Within r2SCAN-D4/SMD//B3LYP-D4, the aqueous cleavage of the Zn-O bond of Zn(OH)(H2O)2-OSn(OH)3 (a cluster model of an oxide of In, Ga, Zn or Sn, such as IGZO or ITO) by HF with H3O⁺ (3 additional explicit water molecules, 1 M preassociated etchant, incoming ligand binds to the metal first) (remark: this method missed its lab check; includes the metal's uptake of water; the metal may hold too few waters; forms with a further bridge, which can be much lower, were left out) is found to have a complexation free energy at 25 °C (reactant complex minus separated reactants) of -158.0 kJ mol⁻¹, a ΔG_TS1 relative to the sum of the isolated reactants (Zn–F bond making, T = 25 °C) of -148.0 kJ mol⁻¹, a Gibbs free energy of the first intermediate (bond intact, new non-water ligand on the metal) relative to the separated reactants at 25 °C of -163.9 kJ mol⁻¹, a TS2 free energy referenced to the free reactants (H-transfer step, T = 25 °C) of -125.7 kJ mol⁻¹, a ΔG of the second intermediate vs. separated reactants (bond intact, new ligand other than H2O on the metal, 25 °C) of -137.9 kJ mol⁻¹ and a free energy at 25 °C of the third activated complex (cleavage of the Zn-O bond) with the separated reactants taken as zero of -128.5 kJ mol⁻¹.
the aqueous cleavage of the In-P bond of In(OH)2(H2O)-PH2 (a cluster model of InP) by acid hydrolysis with H3O⁺ (4 further explicit waters, etchant at 1 mol/L, hydrolysis) was studied in LC-ωPBE-D3(BJ)/SMD//B3LYP-D4 (remark: this method missed its lab check; includes the metal's uptake of water; the metal may hold too few waters), where its complexation free energy at 25 °C (reactant complex minus separated reactants) equals -42.2 kJ mol⁻¹, its relative Gibbs free energy of transition state 1 (H transfer, 25 °C, separated reactants = 0) equals 35.6 kJ mol⁻¹, its ΔG of INT relative to isolated reactants at 25 °C (bond uncleaved, no new non-water ligand on the metal) equals -27.0 kJ mol⁻¹, its Gibbs energy of the In–P cleavage transition state (TS2) at 25 °C measured from the reactants at infinite separation equals -9.2 kJ mol⁻¹ and its Gibbs free energy change from the separated reactants to the product complex at 25 °C equals -24.1 kJ mol⁻¹.
Ti–O bond cleavage in Ti(OH)2F-OTi(OH)3 (a cluster model of TiO2) by H2O2 in aqueous solution with the reagent's O–O bond left intact (1 M etchant, 3 more waters treated explicitly, bond from the metal to the incoming group forms first) was studied in ωB97M-V/C-PCM//B3LYP-D4 (remark: this method missed its lab check; includes the metal's uptake of water; the metal may hold too few waters; forms with a further bridge, which can be much lower, were left out), where its complexation free energy at 25 °C (reactant complex minus separated reactants) equals -24.1 kJ mol⁻¹, its Gibbs free energy of the first transition state (Ti-O bond formation and H transfer) relative to the separated reactants at 25 °C equals -6.7 kJ mol⁻¹, its Gibbs free energy of the first intermediate (bond intact, new non-water ligand on the metal) relative to the separated reactants at 25 °C equals -49.9 kJ mol⁻¹, its TS2 free energy referenced to the free reactants (H-transfer step, T = 25 °C) equals -45.3 kJ mol⁻¹, its ΔG of the second intermediate vs. separated reactants (bond intact, new ligand other than H2O on the metal, 25 °C) equals -62.6 kJ mol⁻¹ and its Gibbs free energy change at 25 °C from the isolated reactants to the third transition state (transfer of hydrogen) equals -1.3 kJ mol⁻¹.
the aqueous oxidation of the Si-H bond of Si-H on the dimer of a nine-atom cage cut from Si(100) and capped with H (a cluster model of silicon) by peracetic acid with HF (3 additional explicit water molecules, 1 M preassociated etchant, single-step oxidation) was studied in LC-ωPBE-D3(BJ)/SMD//B3LYP-D4 (remark: this method missed its lab check), where its complexation free energy at 25 °C (reactant complex minus separated reactants) equals 16.9 kJ mol⁻¹, its Gibbs free energy of activation relative to the separated reactants at 25 °C (Si–O and H–O forming, Si–H and O–O breaking, 4 H transferred) equals 149.3 kJ mol⁻¹ and its Gibbs free energy change from the separated reactants to the product complex at 25 °C equals -392.6 kJ mol⁻¹.
the Ge-Ge bond oxidation of GeH(GeH3)(OH)-GeH3 (germanium cluster model) by H2O2 with HCl in aqueous solution (3 more explicit waters, c(etchant) = 1 mol/L, etchant preassembled, oxidation in multiple steps) was studied in r2SCAN-D4/SMD//B3LYP-D4 (remark: this method missed its lab check), where its complexation free energy at 25 °C (reactant complex minus separated reactants) equals 5.4 kJ mol⁻¹, its relative free energy ΔG of the adduct IM1 at 25 °C (separated reactants taken as zero) equals 12.4 kJ mol⁻¹, its relative free energy at 25 °C of the adduct formed as the second intermediate, with the sum of the isolated reactants set to zero equals 28.6 kJ mol⁻¹, its Gibbs energy of the third transition state relative to the separated reactants (2 Ge-O bonds form, Ge-Ge breaks, O-O breaks and H transfer, 25 °C) equals 87.2 kJ/mol and its Gibbs free energy change from the separated reactants to the product complex at 25 °C equals -364.6 kJ mol⁻¹.
the cleavage of the Si–H bond in Si(SiH3)3-H (Si cluster model) by aqueous OH⁻ (1 M etchant, 2 more waters treated explicitly, associative channel) was studied in r2SCAN-D4/SMD//B3LYP-D4 (remark: this method missed its lab check), where its complexation free energy at 25 °C (reactant complex minus separated reactants) equals 29.6 kJ mol⁻¹, its ΔG_TS1 relative to the sum of the isolated reactants (Si–O bond making, T = 25 °C) equals 40.9 kJ mol⁻¹, its relative free energy ΔG of the adduct IM1 at 25 °C (separated reactants taken as zero) equals 23.6 kJ mol⁻¹, its Gibbs energy of the Si–H cleavage transition state (TS2) at 25 °C measured from the reactants at infinite separation equals 59.6 kJ mol⁻¹, its Gibbs energy of the 2nd intermediate with respect to the infinitely separated reactants at 25 °C (bond ruptured, new group attached to the centre) equals 42.8 kJ mol⁻¹ and its Gibbs free energy change from the separated reactants to the product complex at 25 °C equals -56.6 kJ mol⁻¹.
the aqueous cleavage of the Si-O bond of Si(OH)3-OSiH3 (a cluster model of SiO2) by H3PO4 with H3O⁺ (3 further explicit waters, etchant at 1 mol/L, its parts already together, associative path) was studied in ωB97M-V/C-PCM//B3LYP-D4 (remark: this method missed its lab check), where its complexation free energy at 25 °C (reactant complex minus separated reactants) equals 24.0 kJ mol⁻¹, its first transition-state Gibbs energy referenced to infinitely separated reactants (silicon–oxygen bond formation and 2 hydrogen transfers, 25 °C) equals 67.8 kJ mol⁻¹, its relative free energy ΔG of the adduct IM1 at 25 °C (separated reactants taken as zero) equals 59.5 kJ mol⁻¹, its TS2 free energy referenced to the free reactants (H-transfer step, T = 25 °C) equals 91.6 kJ mol⁻¹, its relative free energy at 25 °C of the adduct formed as the second intermediate, with the sum of the isolated reactants set to zero equals 72.4 kJ mol⁻¹ and its ΔG‡ for Si-O cleavage with H transfer via TS3 measured from the separated reactants at 25 °C equals 74.3 kJ mol⁻¹.
Si-H bond oxidation by H2O2 in aqueous solution (Si cluster model SiH(SiH3)2-H) ([etchant] = 1 mol/L, no additional explicit waters, single-step oxidation) was studied in r2SCAN-D4/SMD//B3LYP-D4 (remark: this method missed its lab check), where its complexation free energy at 25 °C (reactant complex minus separated reactants) equals 24.6 kJ mol⁻¹, its Gibbs energy of activation Δ‡G at 25 °C referenced to the separated reactants (Si–O and H–O bond making, Si–H and O–O bond breaking) equals 149.8 kJ mol⁻¹ and its Gibbs free energy change from the separated reactants to the product complex at 25 °C equals -393.1 kJ mol⁻¹.
Within PBE0-D3(BJ)/SMD//B3LYP-D4, aqueous H2O2/HCl oxidation of the edge SiH(OH)-Si bond on an H-terminated Si10 cage representing Si(100) (3 more explicit waters, c(etchant) = 1 mol/L, etchant preassembled, oxidation in multiple steps) (remark: this method missed its lab check) is found to have a complexation free energy at 25 °C (reactant complex minus separated reactants) of 12.8 kJ mol⁻¹, a G_rel of the intermediate (adduct, 25 °C, separated reactants as reference) of 55.9 kJ mol⁻¹, a Gibbs free energy change from the free reactants to the second transition state (Si–O bond forms as the Si–Si and O–O bonds break, with 2 hydrogen transfers) at 25 °C of 94.8 kJ mol⁻¹ and a Gibbs free energy change from the separated reactants to the product complex at 25 °C of -474.8 kJ mol⁻¹.
Within r2SCAN-D4/SMD//B3LYP-D4, Ga-O bond breaking by HF(aq) plus H3O⁺(aq) in Ga2O3 modeled as a Ga(OH)2(H2O)-OGa(OH)2(H2O) cluster (3 additional explicit water molecules, 1 M preassociated etchant, incoming ligand binds to the metal first) (remark: this method missed its lab check; includes the metal's uptake of water; the metal may hold too few waters; forms with a further bridge, which can be much lower, were left out) is found to have a complexation free energy at 25 °C (reactant complex minus separated reactants) of -60.1 kJ mol⁻¹, a ΔG_TS1 relative to the sum of the isolated reactants (Ga–F bond making, T = 25 °C) of -41.7 kJ mol⁻¹ and a Gibbs free energy change from the separated reactants to the product complex at 25 °C of -69.7 kJ mol⁻¹.
the aqueous reaction in which F⁻ breaks the Ge-Ge bond of the Ge model cluster Ge(GeH3)(OH)2-GeH3 (no extra explicit H2O, [etchant] = 1 M, associative mechanism) was studied in ωB97M-V/C-PCM//B3LYP-D4 (remark: this method missed its lab check; with so few waters the separated reactants lie too high, so the etchant seems too reactive), where its complexation free energy at 25 °C (reactant complex minus separated reactants) equals -24.8 kJ mol⁻¹, its ΔG_TS1 relative to the sum of the isolated reactants (Ge–F bond making, T = 25 °C) equals -14.5 kJ mol⁻¹, its relative free energy ΔG of the adduct IM1 at 25 °C (separated reactants taken as zero) equals -32.2 kJ mol⁻¹, its relative Gibbs energy of TS2 (Ge-Ge cleavage, 25 °C, separated reactants = 0) equals 12.6 kJ mol⁻¹, its Gibbs energy of the 2nd intermediate with respect to the infinitely separated reactants at 25 °C (bond ruptured, new group attached to the centre) equals 9.6 kJ mol⁻¹ and its Gibbs free energy change at 25 °C from the isolated reactants to the third transition state (transfer of hydrogen) equals 41.5 kJ mol⁻¹.
Within DLPNO-CCSD(T)/CBS//B3LYP-D4 plus ωB97M-V/SMD solvation, HF attack on Si(OH)3-OH in water with cleavage of the Si-O bond (1 M etchant, 4 more waters treated explicitly, associative channel) (remark: this method missed its lab check) is found to have a complexation free energy at 25 °C (reactant complex minus separated reactants) of 21.0 kJ mol⁻¹, a ΔG_TS1 relative to the sum of the isolated reactants (Si–F bond making, T = 25 °C) of 71.0 kJ mol⁻¹, a relative free energy ΔG of the adduct IM1 at 25 °C (separated reactants taken as zero) of 39.6 kJ mol⁻¹, a relative free energy at 25 °C of the adduct formed as the second intermediate, with the sum of the isolated reactants set to zero of 18.3 kJ mol⁻¹, a free energy at 25 °C of the third activated complex (cleavage of the Si-O bond) with the separated reactants taken as zero of 22.1 kJ mol⁻¹ and a Gibbs free energy change from the separated reactants to the product complex at 25 °C of -5.9 kJ mol⁻¹.